{"formula": "wurtzite-structure AlN containing 8.33 at.% zinc and 8.33 at.% tin relative to total cations", "case": "fully relaxed Al₄₀Zn₄Sn₄N₄₈ supercell, one special quasi-random structure", "xc": "hybrid DFT (HSE06)", "remark": "not checked against measurements", "a-axis length [angstrom]": 3.151, "lattice constant c [angstrom]": 5.046}